Simulation summary

[r2SCAN] Pd3Mg (No. 139): volume = 15.2 Å³ per atom
[rev-vdW-DF2] Ag4SnSb (No. 123): volume = 20.2 Å³ per atom